| crystal | space group | method | ΔE_mix vs. Pmn21 AgCd2GaSe4 and Pmn21 CuCd2GaSe4 [meV/atom] |
|---|---|---|---|
| CuAgCd4Ga2Se8 | Pm, No. 6 | GGA-PBEsol | 2.662 |